Computed values

At the scalar-relativistic LDA level, an isolated pair of neutral P and Os atoms (lowest electronic state found, relative to the separate atoms) (remark: not checked against measurements; lacks spin-orbit coupling, which matters here) shows an interatomic potential at 1.5 Å of 4.481 eV, an interatomic potential at 1.6 Å of -0.467 eV, an interatomic potential at 1.8 Å of -5.093 eV and an interatomic potential at 2 Å of -6.013 eV.
At the r2SCAN+rVV10 level, benzotriazole adsorbed on bare Si(100), with buckled dimers (p(2×2)) (coverage 0.85 per nm², intact) (remark: some Bader basins are ill defined) shows a net QTAIM charge of the adsorbate of -1.37 e.
According to r2SCAN meta-GGA, an O atom (bonded to 2 In, 1 Ga and 1 Zn; 3.75 Å from the defect) at interstitial H (charge +1; as a hydroxyl; nearest metals Zn at 2.5 Å, In at 2.6 Å, Ga at 2.6 Å, In at 3.3 Å and Ga at 3.4 Å) in a-InGaZnO (In:Ga:Zn = 4:2:3) (remark: such values missed their lab check; a learned potential made the glass; includes a lasting rearrangement of the glass) has a ¹⁷O NMR quadrupolar coupling parameter C_Q of -2.09 MHz and a quadrupolar asymmetry of 0.22.
According to TASK on r2SCAN geometries, ZnO (P63mc) with F on 2.78% of the O sites (1.2×10²¹ cm⁻³) (periodic array of neutral dopants, at the undoped r2SCAN lattice, no spin-orbit coupling) (remark: the same calculation in HSE06 missed its lab check) has a Moss–Burstein shift from rigid-band filling of the pure host to the same electron concentration of 1.281 eV, an optical mass for the same number of electrons added to the frozen bands of the undoped host of 0.460 m₀ and an unscreened plasmon energy of the undoped host at matched electron density in the rigid-band approximation (RBA) of 1.88 eV.
According to detailed balance with unit sticking on optB88-vdW//rev-vdW-DF2, SiH3OCH(CH3)2 adsorbed on Si-terminated TiSi2(111) (Strukturbericht C54) (remark: the same calculation in rev-vdW-DF2 missed its lab check on binding energies) has a log10 of the desorption rate constant in s⁻¹ at 200 °C of 10.3, a log10 of the desorption rate constant in s⁻¹ at 300 °C of 11.5 and a log10 of the desorption rate constant in s⁻¹ at 400 °C of 12.3.
According to RPBE//rev-vdW-DF2, *CH3NHCH → *CH3NHC + *H over Ru(0001) (remark: not checked against measurements) has a Δ_rE for separately adsorbed species of -0.60 eV.
According to r2SCAN meta-GGA, heavily doped Ge (Fd-3m) with Ga substituting for 1.56% of the host atoms (6.8×10²⁰ cm⁻³) (periodic neutral impurities, r2SCAN lattice of the undoped host, spin-orbit coupling neglected, conduction band minimum taken at the L point) (remark: the same calculation in HSE06 missed its lab check; the band edge that is followed isn't the host's outermost in this method) has a calculated bandgap shift of the undoped host with the same number of holes and a uniform compensating background of 0.008 eV.
According to r2SCAN meta-GGA, an excess oxygen atom in a-Ta4N (individual cell, minimum-energy site, local environment: Ta at 2.02, 2.05, 2.09, 2.14 Å) (remark: a most stable site has a host atom moved to another place, and a lower one may have been missed; a learned potential made the glass) has a lowest of the three O vibrational frequencies with host atoms fixed of 366 cm^-1, an O vibrational frequency (host atoms fixed, middle of three modes) of 463 cm^-1 and an O vib. freq. (highest of 3, fixed host) of 645 cm^-1.
According to r2SCAN meta-GGA, O_i–Zr_Hf in baddeleyite-type HfO2 (q = -2) (remark: such values missed their lab check) has an oxygen 1s initial-state chemical shift in binding energy, referenced to the perfect lattice, for the atom with the 2nd highest value among 3 distinct kinds lying 3.0 Å from the centre of the defect of -0.51 eV, an initial-state O 1s core-level binding-energy shift relative to the perfect crystal (single atom 3.0 Å from the defect center, highest value among 3 inequivalent sites at that distance) of -0.31 eV, an initial-state shift in O 1s core-electron binding energy (ΔCEBE) from its perfect-crystal value, for a single atom 3.1 Å from the defect center of -0.42 eV, an initial-state shift in O 1s core-electron binding energy (ΔCEBE) from its perfect-crystal value, for a single atom 3.2 Å from the defect center of -0.55 eV, an initial-state shift in O 1s core-electron binding energy (ΔCEBE) from its perfect-crystal value, for a single atom 3.3 Å from the defect center of -0.46 eV and an initial-state shift in O 1s core-electron binding energy (ΔCEBE) from its perfect-crystal value, for a single atom 3.5 Å from the defect center of -0.68 eV.
At the harmonic transition-state theory on RPBE//rev-vdW-DF2 level, the reaction Ir(EtCp)(chd)* → Ir(EtCp)* + chd* on Ir(111) (chd: 1,3-cyclohexadiene) (remark: the path may rise further; only an estimate, as no saddle converged) shows a log₁₀(k_−1/s⁻¹), reverse step, per site with θ = 1 for each reacting adsorbate, T = 300 °C of -15.0 and a log10 of the fraction of gas-phase collisions with the surface that lead to reaction at 300 °C of -17.6.
At the HSE06 (partly with r2SCAN force constants) + T-matrix and Boltzmann transport level, Ga_C in 4H-SiC [P63mc, No. 186] (4H polytype, hexagonal carbon site, q = +1, 2 unpaired spins, without phonon-carrier scattering, defect density 1e20 cm⁻³, orientation-averaged) (remark: the same calculation in r2SCAN missed its lab check on dopants that give free carriers; the defect's scattering is probably a little low; leaves out scattering by the defect's spin or reorientation; from a small supercell, whose images affect the defect strongly) shows a κ_ph at 300 K for a 20 nm phonon-boundary scattering length of 22.5 W/(m K), a κ_ph at 300 K for a 100 nm phonon-boundary scattering length of 42.5 W/(m K) and a κ_ph at 300 K for a 1000 nm phonon-boundary scattering length of 66.5 W/(m K).
At the rev-vdW-DF2 level, cyclo[CH(SiI2)CHCHCHCH]* -> cyclo[CH(SiI)CHCHCHCH]* + I* on Si-terminated CoSi2(111) (remark: not checked against measurements) shows a Δ_rE for separately adsorbed species of -0.38 eV.